Calculated properties

Crystal & System & Method & Remark & Bond length d(F-B) [angstrom] & z − z(top heavy atom of the adsorbate-free surface) [angstrom] \\
\hline
clean α-Al2O3(0001) surface & F atom (bonded to B; one of 2 alike) of intact adsorbed BF3, surface coverage 0.73 nm⁻² & r2SCAN+rVV10 & partly dissociated, with a bond stretched by over 18% & 1.34 & 2.1 \\